When Zn-Zr co-doped wurtzite AlN with 25% Zn and 25% Zr on the cation sites (σ = 0, monodomain, single SQS configuration, Al24Zn12Zr12N48) is calculated with DFT (PBEsol) (remark: not checked against measurements), the stiffness tensor element c11 is 263 GPa, the stiffness tensor element c12 is 139 GPa, the stiffness tensor element c13 is 123 GPa, the stiffness tensor element c33 is 191 GPa and the stiffness tensor element c44 is 79 GPa.
When Ca-Hf co-doped wurtzite AlN with 8.33% Ca and 8.33% Hf on the cation sites ((0001) film, +1% epitaxial strain, one Al40Ca4Hf4N48 SQS supercell, single-domain state) is calculated with DFT (PBEsol) (remark: not checked against measurements), the stiffness tensor element c11 is 298 GPa, the stiffness tensor element c12 is 126 GPa, the stiffness tensor element c13 is 114 GPa, the stiffness tensor element c33 is 241 GPa and the stiffness tensor element c44 is 98 GPa.
When polar orthorhombic ZrO2 with Ti substituting for 6.25% of the cations ((001) film, +3% biaxial strain, Zr30Ti2O64 SQS cell, single domain, axis 1 = long axis, axis 3 ∥ P (fluorite reference)) is calculated with DFT (PBEsol) (remark: not checked against measurements), the stiffness tensor element c11 is 133 GPa, the stiffness tensor element c22 is 308 GPa, the stiffness tensor element c33 is 314 GPa, the stiffness tensor element c23 is 99 GPa, the stiffness tensor element c13 is 43 GPa and the stiffness tensor element c12 is 17 GPa.
We ran DFT (PBEsol) on polar orthorhombic Hf0.5Zr0.5O2 with Ce substituting for 9.38% of the cations (zero stress, single Zr15Hf14Ce3O64 SQS, single domain, axis 1 ∥ long axis, axis 3 ∥ P (fluorite reference)) (remark: not checked against measurements) and found that its stiffness tensor element c11 is 357 GPa, its stiffness tensor element c22 is 377 GPa, its stiffness tensor element c33 is 369 GPa, its stiffness tensor element c23 is 133 GPa, its stiffness tensor element c13 is 119 GPa and its stiffness tensor element c12 is 147 GPa.
We ran HSE06 hybrid DFT on wurtzite Al0.75Sc0.25N with 18.8% Ca on the cation sublattice compensated by V_N on 6.25% of N sites (σ = 0, monodomain, single SQS configuration, Al27Sc12Ca9N45) (remark: not checked against measurements) and found that its stiffness tensor element c11 is 195 GPa, its stiffness tensor element c12 is 113 GPa, its stiffness tensor element c13 is 104 GPa, its stiffness tensor element c33 is 150 GPa and its stiffness tensor element c44 is 103 GPa.
We ran DFT-LDA on polar o-ZrO2 with 6.25% of the cations replaced by La and 1.56% of the O sites left vacant as compensation ((001) film, +3% biaxial strain, Zr30La2O63 SQS cell, single domain, axis 1 = long axis, axis 3 ∥ P (fluorite reference)) (remark: not checked against measurements) and found that its stiffness tensor element c11 is 208 GPa, its stiffness tensor element c22 is 320 GPa, its stiffness tensor element c33 is 304 GPa, its stiffness tensor element c23 is 101 GPa, its stiffness tensor element c13 is 69 GPa and its stiffness tensor element c12 is 55 GPa.
We ran r2SCAN+rVV10 on ZrO2, polar orthorhombic phase (Pca21) (ε_biax = +3%, (101) film, monodomain, axes: 1 long, 3 along P (P = 0 in fluorite)) (remark: not checked against measurements) and found that its stiffness tensor element c11 is 228 GPa, its stiffness tensor element c22 is 358 GPa, its stiffness tensor element c33 is 356 GPa, its stiffness tensor element c23 is 96 GPa, its stiffness tensor element c13 is 50 GPa and its stiffness tensor element c12 is 49 GPa.
We ran DFT-LDA on Zn-Ti co-doped wurtzite Al0.67Sc0.33N with 2.08% Zn and 2.08% Ti on the cation sites (σ = 0, monodomain, single SQS configuration, Al30Sc16TiZnN48) (remark: not checked against measurements) and found that its stiffness tensor element c11 is 306 GPa, its stiffness tensor element c12 is 161 GPa, its stiffness tensor element c13 is 142 GPa, its stiffness tensor element c33 is 177 GPa and its stiffness tensor element c44 is 100 GPa.
We ran r2SCAN+rVV10 on wurtzite-type ZnO with magnesium on 50% of the cation sites, filling adjoining basal planes sequentially (relaxed lattice, Zn24Mg24O48 simulation cell, single ferroelectric domain) (remark: not checked against measurements) and found that its stiffness tensor element c11 is 209 GPa, its stiffness tensor element c12 is 120 GPa, its stiffness tensor element c13 is 106 GPa, its stiffness tensor element c33 is 180 GPa and its stiffness tensor element c44 is 46 GPa.
When polar o-ZrO2 with 3.12% of the cations replaced by Sr and 1.56% of the O sites left vacant as compensation ((111) film, -1% biaxial strain, Zr31SrO63 SQS cell, single domain, axis 1 = long axis, axis 3 ∥ P (fluorite reference)) is calculated with r2SCAN meta-GGA (remark: not checked against measurements), the stiffness tensor element c11 is 365 GPa, the stiffness tensor element c22 is 368 GPa, the stiffness tensor element c33 is 365 GPa, the stiffness tensor element c23 is 123 GPa, the stiffness tensor element c13 is 113 GPa and the stiffness tensor element c12 is 144 GPa.
When Mg-Si co-doped wurtzite GaN with 16.7% Mg and 16.7% Si on the cation sites (σ = 0, monodomain, single SQS configuration, Ga32Mg8Si8N48) is calculated with r2SCAN+rVV10 (remark: not checked against measurements), the stiffness tensor element c11 is 344 GPa, the stiffness tensor element c12 is 130 GPa, the stiffness tensor element c13 is 99 GPa, the stiffness tensor element c33 is 360 GPa and the stiffness tensor element c44 is 95 GPa.
We ran r2SCAN+rVV10 on polar o-Hf0.25Zr0.75O2 with 3.12% of the cations replaced by Sr and 1.56% of the O sites left vacant as compensation (zero stress, single Zr24Hf7SrO63 SQS, single domain, axis 1 ∥ long axis, axis 3 ∥ P (fluorite reference)) (remark: not checked against measurements) and found that its stiffness tensor element c11 is 366 GPa, its stiffness tensor element c22 is 368 GPa, its stiffness tensor element c33 is 364 GPa, its stiffness tensor element c23 is 120 GPa, its stiffness tensor element c13 is 111 GPa and its stiffness tensor element c12 is 142 GPa.
We ran DFT (PBEsol) on polar orthorhombic (Pca21) ZrO2 with S on 6.25% of the anion sites (zero external stress, Zr32O60S4 periodic cell, one domain, index 1 for the long axis and 3 for the polar axis, pointing along P relative to fluorite) (remark: not checked against measurements) and found that its stiffness tensor element c11 is 332 GPa, its stiffness tensor element c22 is 309 GPa, its stiffness tensor element c33 is 307 GPa, its stiffness tensor element c23 is 120 GPa, its stiffness tensor element c13 is 106 GPa and its stiffness tensor element c12 is 166 GPa.
We ran DFT (PBEsol) on Ca-Ta co-doped wurtzite AlN with 4.17% Ca and 2.08% Ta on the cation sites (σ = 0, monodomain, single SQS configuration, Al45Ca2TaN48) (remark: not checked against measurements) and found that its stiffness tensor element c11 is 346 GPa, its stiffness tensor element c12 is 134 GPa, its stiffness tensor element c13 is 112 GPa, its stiffness tensor element c33 is 311 GPa and its stiffness tensor element c44 is 102 GPa.
We ran DFT (PBEsol) on polar orthorhombic Hf0.5Zr0.5O2 whose cation sites are 6.25% La and 3.12% Ce, with 1.56% of the O sites vacant to compensate (zero stress, single Zr15Hf14La2CeO63 SQS, single domain, axis 1 ∥ long axis, axis 3 ∥ P (fluorite reference)) (remark: not checked against measurements) and found that its stiffness tensor element c11 is 337 GPa, its stiffness tensor element c22 is 354 GPa, its stiffness tensor element c33 is 359 GPa, its stiffness tensor element c23 is 126 GPa, its stiffness tensor element c13 is 116 GPa and its stiffness tensor element c12 is 136 GPa.
We ran r2SCAN meta-GGA on wurtzite-structure AlN with 33.3% of its cation sites occupied by Y ((0001) film, -2% epitaxial strain, one Al32Y16N48 SQS supercell, single-domain state) (remark: not checked against measurements) and found that its stiffness tensor element c11 is 262 GPa, its stiffness tensor element c12 is 137 GPa, its stiffness tensor element c13 is 128 GPa, its stiffness tensor element c33 is 257 GPa and its stiffness tensor element c44 is 60 GPa.
When Mg-Hf co-doped wurtzite AlN with 8.33% Mg and 8.33% Hf on the cation sites ((0001) film, 0% epitaxial strain, one Al40Mg4Hf4N48 SQS supercell, single-domain state) is calculated with r2SCAN meta-GGA (remark: not checked against measurements), the stiffness tensor element c11 is 356 GPa, the stiffness tensor element c12 is 139 GPa, the stiffness tensor element c13 is 114 GPa, the stiffness tensor element c33 is 305 GPa and the stiffness tensor element c44 is 110 GPa.
We ran r2SCAN meta-GGA on polar orthorhombic (Pca21) Hf0.5Zr0.5O2 with uncompensated vacancies on 3.12% of the O sites (stress-free, one quasi-random Hf16Zr16O62 cell, single domain, axis 1 the long one and 3 along the polarization as counted from fluorite) (remark: not checked against measurements) and found that its stiffness tensor element c11 is 370 GPa, its stiffness tensor element c22 is 386 GPa, its stiffness tensor element c33 is 360 GPa, its stiffness tensor element c23 is 123 GPa, its stiffness tensor element c13 is 108 GPa and its stiffness tensor element c12 is 146 GPa.
When polar orthorhombic (space group No. 29) HfO2 with Si on 3.12% of cation sites and uncompensated V_O on 3.12% of the O sublattice (zero stress, single Hf31SiO62 SQS, single domain, axis 1 ∥ long axis, axis 3 ∥ P (fluorite reference)) is calculated with r2SCAN meta-GGA (remark: not checked against measurements), the stiffness tensor element c11 is 361 GPa, the stiffness tensor element c22 is 392 GPa, the stiffness tensor element c33 is 381 GPa, the stiffness tensor element c23 is 130 GPa, the stiffness tensor element c13 is 105 GPa and the stiffness tensor element c12 is 138 GPa.
When polar o-HfO2 with 12.5% of the cations replaced by Pr and 3.12% of the O sites left vacant as compensation (zero stress, single Hf28Pr4O62 SQS, single domain, axis 1 ∥ long axis, axis 3 ∥ P (fluorite reference)) is calculated with DFT-LDA (remark: not checked against measurements; the polar phase is strongly distorted), the stiffness tensor element c11 is 351 GPa, the stiffness tensor element c22 is 409 GPa, the stiffness tensor element c33 is 400 GPa, the stiffness tensor element c23 is 149 GPa, the stiffness tensor element c13 is 119 GPa and the stiffness tensor element c12 is 144 GPa.
When polar o-Hf0.5Zr0.5O2 with 3.12% of the cations replaced by Zn and 1.56% of the O sites left vacant as compensation ((111) film, 0% biaxial strain, Zr16Hf15ZnO63 SQS cell, single domain, axis 1 = long axis, axis 3 ∥ P (fluorite reference)) is calculated with r2SCAN meta-GGA (remark: not checked against measurements), the stiffness tensor element c11 is 342 GPa, the stiffness tensor element c22 is 383 GPa, the stiffness tensor element c33 is 386 GPa, the stiffness tensor element c23 is 126 GPa, the stiffness tensor element c13 is 102 GPa and the stiffness tensor element c12 is 129 GPa.
When Gd/Nb co-substituted Pca2₁ HfO2 (Gd on 6.25% of cation sites, Nb on 6.25% of cation sites) (zero stress, single Hf28Gd2Nb2O64 SQS, single domain, axis 1 ∥ long axis, axis 3 ∥ P (fluorite reference)) is calculated with DFT-LDA (remark: not checked against measurements), the stiffness tensor element c11 is 411 GPa, the stiffness tensor element c22 is 407 GPa, the stiffness tensor element c33 is 386 GPa, the stiffness tensor element c23 is 138 GPa, the stiffness tensor element c13 is 132 GPa and the stiffness tensor element c12 is 167 GPa.
We ran HSE06 hybrid DFT on polar orthorhombic (Pca21) HfO2 with V on 3.12% of the cation sites and N on 1.56% of the anion sites (stress-free, one quasi-random Hf31VO63N cell, single domain, axis 1 the long one and 3 along the polarization as counted from fluorite) (remark: not checked against measurements) and found that its stiffness tensor element c11 is 339 GPa, its stiffness tensor element c22 is 409 GPa, its stiffness tensor element c33 is 406 GPa, its stiffness tensor element c23 is 129 GPa, its stiffness tensor element c13 is 93 GPa and its stiffness tensor element c12 is 127 GPa.
When Al/Nb co-substituted Pca2₁ ZrO2 (Al on 12.5% of cation sites, Nb on 12.5% of cation sites) (zero stress, single Zr24Al4Nb4O64 SQS, single domain, axis 1 ∥ long axis, axis 3 ∥ P (fluorite reference)) is calculated with r2SCAN meta-GGA (remark: not checked against measurements), the stiffness tensor element c11 is 189 GPa, the stiffness tensor element c22 is 343 GPa, the stiffness tensor element c33 is 340 GPa, the stiffness tensor element c23 is 117 GPa, the stiffness tensor element c13 is 40 GPa and the stiffness tensor element c12 is 76 GPa.